Within DD-PBE0 on HSE06 geometries, an aluminum-for-zirconium substitution next to an aluminum-for-zirconium substitution (Al_{Zr}–Al_{Zr}) in ordered Hf0.5Zr0.5O2 (space group Pc, no. 7) (polar orthorhombic phase, Hf and Zr in alternate (001) planes, charge -1, spin 1/2, about C1 symmetry, nucleus: O with 1 Al at 1.86 Å, 1 Hf at 2.14 Å and 1 Zr at 2.29 Å, 2.85 Å from the atom with the most spin) (remark: this charge is never the stable one) is found to have an isotropic hyperfine parameter a for ¹⁷O of -6.00 MHz, a uniaxial hyperfine constant b of the oxygen-17 nucleus (A∥ = a + 2b) of -6.07 MHz, a ¹⁷O CQ of 2.51 MHz and a Voronoi atomic spin population ρ of 0.034 electrons.
Within transition-state theory with Eckart tunneling on ωB97M-V//ωB97X-D3(BJ), the gas-phase abstraction Al(CH3CH(CH3)O)(CH3)2 + CF3 → Al(CH3CH(CH2)O)(CH3)2 + CHF3 is found to have a decadic logarithm of the reaction rate constant in cm³ per molecule per second at 100 °C in the high-pressure limit of -18.1, a decadic logarithm of the reaction rate constant in cm³ per molecule per second at 200 °C in the high-pressure limit of -17.6, a decadic logarithm of the reaction rate constant in cm³ per molecule per second at 300 °C in the high-pressure limit of -17.2 and a decadic logarithm of the reaction rate constant in cm³ per molecule per second at 400 °C in the high-pressure limit of -16.9.
MeOH adsorbed on amorphous Ta2O5 with 4.7 OH per nm² (coverage 0.79 per nm², intact) was studied in r²SCAN+rVV10 (remark: one small patch, and a learned potential made the glass; the surface is metastable, as it has a lower form), where its E_def(surface) equals 0.22 eV, its adsorbate contribution to the deformation energy equals 0.03 eV, its interaction energy of the strained adsorbate and surface in the distortion/interaction analysis equals -1.29 eV, its nonlocal dispersion contribution to the adsorption energy equals -0.22 eV, its zero-point vibrational energy difference upon adsorption equals 0.08 eV and its highest harmonic wavenumber of the adsorbate equals 3764 cm-1.
O in fcc Rh (at the Σ5 (001) twist GB) (interstitial, 2.77 solute atoms per nm²) was studied in r2SCAN meta-GGA, where its smallest distance between an oxygen atom and any rhodium atom equals 1.94 Å, its Bader charge of the O solute equals -0.87 e and its solute-induced expansion normal to the boundary (relative to the clean boundary) equals 0.15 Å.
Within r2SCAN meta-GGA, interstitial H paired with Al substituting for Mo in Mo (space group Im-3m, no. 229) (108-site supercell, 1.81 Å apart, sharing 2 host neighbours, H beside 3 Mo) is found to have a closest H-Mo contact of 1.84 Å.
A Si atom (bonded to 1 F at 1.58 Å, 2 O at 1.64 to 1.66 Å and 1 N at 1.76 Å; bonded to the added F; 2.4 Å into the amorphous Si4O5N2 from the interface) at an O vacancy with added F (charge -1; 2.1 Å into the amorphous Si4O5N2 from the interface) in a stack of Si4O5N2/Si(001) stack was studied in HSE06 ΔSCF (remark: atoms' shifts narrowly missed their lab check; one small model of the interface; the frozen core made Si's shifts 12% too large in test molecules; includes this model's interface dipole), where its Si 2p CLS vs. the average BE inside defect-free Si equals 3.88 eV.
Within rev-vdW-DF2 with HSE06 band edges, interstitial N in GaAl3P4 (space group P-43m) (an ordered alloy, with the pure elements as reservoirs) (remark: a lower state may be missing; not checked against measurements) is found to have a formation energy with the Fermi level at midgap of 1.67 eV and a most stable charge state with the Fermi level at midgap of 0.00 e.
Fe on Al's site in rhombohedral LaAlO3 (space group R-3c) (net spin 4 μB at charge +1 and 5 μB at charge 0) was studied in HSE06 hybrid DFT (remark: such values missed their lab check), where its relaxation energy in charge state +1, from the equilibrium geometry of charge state 0 equals 1.03 eV, its Huang–Rhys factor on the q = +1 potential energy surface, starting from the q = 0 structure equals 23, its effective harmonic phonon energy of the q = +1 potential energy curve in the +1/0 configuration coordinate diagram equals 37 meV, its relaxation energy in charge state 0, from the equilibrium geometry of charge state +1 equals 1.32 eV, its Huang–Rhys factor on the q = 0 potential energy surface, starting from the q = +1 structure equals 29 and its effective harmonic phonon energy of the q = 0 potential energy curve in the +1/0 configuration coordinate diagram equals 40 meV.
P21/c monoclinic ZrO2 with cation-site V (6.25%) and anion-site N (3.12%) (stress-free, one quasi-random Zr30V2O62N2 cell) was studied in r²SCAN+rVV10, where its β angle equals 99.2 degrees and its V per cation equals 34.84 Å3.
Within HSE06 hybrid DFT, Ca on Si's site in Si2CN4 (space group Aea2) (with the pure elements as reservoirs) (remark: not checked against measurements) is found to have a defect formation energy at the valence band maximum (q = -2) of 7.99 eV.
the reaction Ni(CH2CHCH2)(Cp)* → Ni(CH2CHCH)(Cp)* + H* on Al/Ni-terminated NiAl(110) precovered with 3.0 (Cp) per nm² (1.64 nm² cell) was studied in optB88-vdW//rev-vdW-DF2 (remark: the same calculation in rev-vdW-DF2 missed its lab check on clean surfaces' barriers; the barrier may be too high, as the path starts above the reactants' lowest state; the clean surface was searched harder than the layer; the clean surface's cell may differ in width), where its transition-state energy relative to that on the clean surface, both referenced to the gas phase equals 0.57 eV.
Within ωB97M-V without VV10//ωB97X-D3(BJ), gaseous Zr(OMe)4(NHMe2) (name: (dimethylamine)tetramethoxozirconium) (remark: not checked against measurements) is found to have a static isotropic electronic polarizability α_iso of 21.9 Å3.
Within rev-vdW-DF2, atomic I on RuAl(100), Al termination, precovered by 5.6 I per nm² (1.07 nm² cell) is found to have a q_Bader(ads) of -0.67 e, a work function change upon adsorption, ΔΦ of 0.23 eV and a highest harmonic vibrational frequency of the adsorbate of 117 cm-1.
An O atom (bonded to 4 Zn at 1.97 to 2.09 Å) in amorphous Ga-Zn oxide (Ga:Zn = 1:5) (defect-free, quenched sample 3) was studied in HSE06 on r²SCAN geometries (remark: such values missed their lab check; a learned potential made the glass), where its ¹⁷O NMR quadrupolar coupling parameter C_Q equals 2.46 MHz.
Si on P's site in zinc-blende GaP (space group F-43m) (charge 0, spin 1/2, about Cs symmetry, nucleus: P with 4 Ga at 2.35 to 2.38 Å, 3.84 Å from the atom with the most spin) was studied in DD-PBE0 on HSE06 geometries (remark: probably depends on the cell's size; sensitive to the k-mesh), where its Voronoi atomic spin population ρ equals 0.026 electrons.
Within CCSD(T)//ωB97X-D3(BJ), the gas-phase dissociative electron attachment e⁻ + TiCl4(NCMe) → TiCl3(NCMe)⁻ (rearranged) + Cl (NCMe: acetonitrile) (remark: not checked against measurements; some of this molecule's thresholds have a large triples correction) is found to have a minimum energy thermochemically required for the reaction at 0 K of 0.72 eV.
the vapor-phase conversion of In(CH3)Cl2 and Al(CH3)3 into In(CH3)2Cl and Al(CH3)2Cl by exchange of ligands was studied in ωB97X-D3(BJ), where its reaction entropy ΔSr (298 K, 1 bar) equals 6.1 J/(mol K) and its reaction zero-point energy change ΔE_ZPE equals 2.6 kJ/mol.
The reaction Ga(N2H4)2* + 3 F* → Ga vacancy + GaF3(N2H4)2(g) at a top Ga atom (originally bonded to 5 F) on GaF3(01-12) at its fivefold site (2.01 nm² cell) was studied in HSE06-D3(BJ)//r²SCAN+rVV10 (remark: not checked against measurements; a state may be metastable), where its etch product desorption energy equals 5.33 eV.
Within HSE06 hybrid DFT, N on C's site next to N on C's site in C (space group Fd-3m) (charge +1, spin 1/2, about D3d symmetry, nucleus: C with 4 C at 1.54 Å, 4.85 Å from the atom with the most spin, mean of 6 alike) is found to have a ¹³C Fermi contact term a of 1.52 MHz, an axial component b of the carbon-13 hyperfine tensor (A∥ = a + 2b) of 0.19 MHz, a Voronoi atomic spin population ρ of 0.001 electrons and an atomic p spin population ρp (PAW sphere) of 0.001 electrons.
As on N's site next to B on Ga's site in wurtzite GaN (space group P63mc) (charge +4, C1 symmetry, local vibrational mode: the highest of 5 found about its light atoms, an asymmetric N-B-N stretch) was studied in r2SCAN meta-GGA (remark: further local modes may be missing), where its harmonic vibrational frequency shift on substituting ¹⁰B for the defect's ¹¹B equals 37.3 cm-1 and its isotopic shift in harmonic frequency on replacing ¹⁴N with ¹⁵N at a site 1.44 Å from the defect's B equals -9.9 cm-1.
Sc adatom on free-standing single-layer 1T-PtSe2 with a V_Pt monovacancy (where it lands from above) was studied in r²SCAN+rVV10 (remark: this method missed its lab check; the atom pulls one of the sheet's from its place), where its Δz from the sheet mid-plane (positive upward) equals 0.12 Å.
Within RPBE ΔSCF on r²SCAN+rVV10 geometries, a C atom (bonded to H and 2 C, and to 3 Ta of the surface; one of 2 alike) of intact adsorbed HfCp(NMe2)3 on adsorbate-free Ta (110) facet (coverage 0.81 per nm²) (remark: its lab check passed, but had no case like this; partly dissociated, with a bond stretched by over 18%) is found to have a C 1s core-level binding energy (CLBE, Fermi-level reference, aligned to one measured peak) of 284.76 eV.
Within HSE06-D3(BJ)//r²SCAN+rVV10, the etch step (*O)3Si(OH) + HF(g) + HF(g) → (*O)2SiF(OH) + *OH + HF(g) (HF breaking the Si-O back bond, with a second HF as the proton's relay) on trimethylsilylated amorphous SiO2 (2.1 OSi(CH3)3 nm⁻², 2.1 OH nm⁻²) (at the Si that starts bonded to O at 1.60, O at 1.61, O at 1.62 and O at 1.65 Å, whose 1.60 Å bond breaks, 1.45 nm² cell) (remark: one patch of a glass that a learned potential made; one site of one small amorphous model) is found to have a theoretical initial thin-slab band gap including surface states of 6.50 eV, an E_HOMO − E_vac of the slab before reaction of -7.68 eV, an E_LUMO − E_vac of the slab before reaction of -1.18 eV, a theoretical HOMO–LUMO gap of the thin slab after the step (including surface states, any gaseous product removed) of 6.45 eV, a vacuum-aligned highest occupied level of the product slab, free of gaseous products of -7.59 eV and a bottom of the slab's unoccupied states relative to vacuum at the end of the step, with any evolved gas removed of -1.13 eV.
A boron-for-carbon substitution next to a boron-for-carbon substitution (B_{C}–B_{C}) in β-SiC (3C polytype, charge -1, spin 1/2, about C2v symmetry, nucleus: Si with 3 C at 1.89 to 1.90 Å and 1 B at 1.92 Å, 1.92 Å from the atom with the most spin, mean of 4 alike) was studied in DD-PBE0 on HSE06 geometries (remark: the isotropic part lacks core polarization), where its isotropic HFCC of ²⁹Si equals 13.2 MHz and its axial spin-dipolar term b of the ²⁹Si A-tensor (A∥ = a_iso + 2b) equals 0.36 MHz.